Calculated properties

When the PtSi(011) surface reaction SiIOC(CH3)(CHC(CH3)(O)) → SiOC(CH3)(CHC(CH3)(O)) + I (all species adsorbed, Si termination, axes b < a < c) is calculated with rev-vdW-DF2, the r(Si···I) of the scissile bond in the transition structure is 2.73 Å, the transition-state imaginary-mode wavenumber with immobile slab atoms, sign dropped is 47 cm-1, the net adsorbate charge at the transition state from Bader analysis is -1.17 e and the ZPE correction to Ea,fwd is -0.02 eV.
When an O atom (bonded to 2 Si at 1.60 to 1.68 Å with an angle of 146°; 3.0 Å from the defect's centre; 1.0 Å into the amorphous SiO2 from the Si/SiO2 interface at the channel's upper face) at a Si dangling bond (backed by three Si) (charge -1; 0.4 Å into the Si from the Si/SiO2 interface at the channel's upper face) in a stack of HfO2/SiO2 on Si(001) (model 2) is calculated with HSE06 hybrid DFT (remark: one small model of the interface), the IAO atomic charge of oxygen in the electronic ground state is -0.90 e.
When the elementary step CH3CH* + * → CH3* + CH* on tetragonal WSi2(112) with Si termination is calculated with RPBE//rev-vdW-DF2 (remark: not checked against measurements; the surface itself rearranges), the reaction energy for separately adsorbed reactants and products is -0.83 eV.
When the reaction Ru(acac)2(CO)2(g) + 8 O2(g) → Ru(s) + 10 CO2(g) + 2 CO(g) + 7 H2(g) (acac: acetylacetonate) is calculated with ωB97M(2) with measured sublimation enthalpies (remark: the same calculation in ωB97M-V missed its lab check), the ΔH(298 K) of reaction is -30.74 eV.
We ran r2SCAN meta-GGA on interstitial cobalt diffusion in baddeleyite-type HfO2 (path: the lowest for long-range travel within one plane, charge 0) (remark: not checked against measurements) and found that its migration barrier is 2.14 eV.
When Y on Zr's site in ZrSiO4 [I41/amd] (in its lowest form at each charge) is calculated with DD-r2SCAN (remark: the supercell may bias an open shell's anisotropy; not checked against measurements), the biaxial strain coefficient of the formation energy ((001) plane, tensile strain positive) in charge state +1, Fermi energy at the valence-band maximum is -193 meV/%, the strain sensitivity of the defect formation energy under [100] uniaxial tensile stress, signed minimum over orientations (q = +1, Fermi level at VBM) is -112 meV/% and the maximum strain derivative of the defect formation energy over orientations, uniaxial tension along [100], charge state +1, Fermi level at the VBM is -71 meV/%.
When the breaking of the Si-Ge bond in a cluster model of SiGe, Si(GeH3)(OH)2-GeH3, on reaction with HCl in the aqueous phase (direct mechanism with no adduct intermediate, 3 additional explicit waters, preformed etchant complex at 1 mol/L) is calculated with PBE0-D3(BJ)/SMD//B3LYP-D4 (remark: this method missed its lab check; ωB97M-V's barriers for Ge and SiGe are far above those from measured etch rates), the maximum Gibbs energy rise from the reactants or any minimum to a later transition state at 25 °C is 95.3 kJ mol⁻¹ and the common logarithm of the transition-state theory (TST) rate per bond per second with 1 molar pre-associated etchant at 25 °C is -3.9.
We ran transition-state theory on ωB97M-V//r2SCAN+rVV10 on the reaction O-H* + MoO2Cl2 → O-MoO2Cl* + HCl at a full inhibitor layer of hexamethyldisilazane (bound by SiMe3(NHSiMe3) + H* → SiC3H9* + SiC3H11N; 2.7 per nm²), less one molecule per cell, on amorphous Al2O3 film surface with an areal OH density of 7.2/nm² (supercell area 1.11 nm², p_gas = 10 Pa) (remark: not checked against measurements; one patch of a glass that a learned potential made; the slab has a lower form; with estimated vibrations) and found that its Arrhenius parameter Ea for the rate constant from the adsorbed state at 400 °C is 1.31 eV, its log10 of the first-order rate constant for reaction of the adsorbed species, in s⁻¹, at 400 °C is 3.4, its log10 of the reverse rate constant in s⁻¹ at 400 °C is 7.5, its Arrhenius desorption energy E_des of the gaseous product, T = 400 °C is 0.34 eV, its 400 °C desorption rate constant of the gaseous product, as log10(k/s⁻¹) is 13.0 and its base-10 logarithm of the reactive sticking coefficient, 400 °C is -5.0.
We ran r2SCAN+rVV10 on the reaction Ru(EtCp)2 → C14H17Ru* + H* (by C-H scission, on the surface's metal atoms; Ru(EtCp)2 = bis(ethylcyclopentadienyl)ruthenium) at a full inhibitor layer of isopropanol (bound by iPrOH → C3H7O* + ½ H2; 5.0 per nm²), less one molecule per cell, on bare TiN(100) (1.78 nm² cell) (remark: not checked against measurements) and found that its transition-state energy referenced to the reactants at infinite separation is 1.47 eV, its Ea from the adsorbed state is 2.16 eV, its change in transition-state energy due to the inhibitor (inhibited − uninhibited, most favorable site on each) is 1.14 eV and its ΔE, separated reactants → adsorbed products is 0.35 eV.
When an O atom (bonded to 1 In, 1 Ga and 1 Zn; to 1 In, 1 Ga and 2 Zn without the defect; 3.20 Å from the defect) at an O vacancy holding one H (charge -1; as H on metal; the missing O was bonded to 1 In, 1 Ga and 2 Zn; nearest metals Zn at 1.6 Å, In at 2.0 Å, In at 2.2 Å, Zn at 2.3 Å and Ga at 3.0 Å) in amorphous In-Ga-Zn oxide (In:Ga:Zn = 4:2:3) is calculated with HSE06 on r2SCAN geometries (remark: such values missed their lab check; a learned potential made the glass; it may ionize in a larger cell; metals trap two of the electrons, and in HSE06 such forms are almost never as stable as charge +1), the ¹⁷O quadrupolar coupling constant C_Q is 3.46 MHz.
We ran r2SCAN + T-matrix and Boltzmann transport on a B(O) center in periclase (MgO) (charge state +3, off-site B (interstitial–vacancy-like), free-carrier scattering neglected, defect concentration 1×10²⁰ cm⁻³) (remark: this method missed its lab check on dopants that give free carriers; the defect's scattering is probably a little low) and found that its phonon thermal conductivity at 300 K with defect-induced force-constant changes but no mass difference is 34.6 W/mK.
When a surface Zn atom (bonded to 3 O; 1.0 Å below the adsorbate-free surface's top heavy atom) beside the adsorbed product of the step Hf(NEtMe)4 → Hf(NEtMe)3* + NEtMe* on adsorbate-free wurtzite-type ZnO(10-10) (coverage = 0.75/nm2) is calculated with HSE06 ΔSCF on r2SCAN+rVV10 geometries (remark: its lab check passed, but had no case like this; its calibration, in a metal, may not carry over; the product may have lower forms), the EB(Zn 2p3/2) (adsorbate-free surface E_vac = 0, calibrated to one experimental line) is 1026.92 eV.
We ran RPBE at r2SCAN's lattice on a N(P) center in ZB InP (defect charge 0, local symmetry Td) and found that its average N–In bond length (4 bonds of the defect N, 64-site supercell, single k-point) is 2.267 Å.
When Ti substituting for Al at the Σ5 (310)[001] symmetric tilt grain boundary in L12 Al3Sc (solute coverage 0.95 atoms/nm²) is calculated with DFT (PBEsol) (remark: the functionals differ on the solute's moment), the magnetic moment of the Ti solute is 0.00 μB.
We ran r2SCAN+rVV10//rev-vdW-DF2 on Zn(C2H5)2* → Zn(C2H5)* + C2H5* on Ir(111) (remark: this method puts whole depositions too far uphill) and found that its reaction energy for separately adsorbed reactants and products is -0.47 eV.
When single Co atom on suspended h-BN monolayer with a tetravacancy centred on one N whose 6 edge atoms are substituted by O is calculated with rev-vdW-DF2 on r2SCAN+rVV10 geometries (remark: the same calculation in r2SCAN+rVV10 missed its lab check), the binding energy at the most stable site, relative to the free atom (positive = bound) is 0.48 eV, the transition-state energy relative to the isolated atom, for passage through the sheet is -0.03 eV, the energy at the most stable site relative to an adatom on the pristine sheet is 0.07 eV and the energy of the penetration transition state referenced to the adatom on the pristine sheet is 0.53 eV.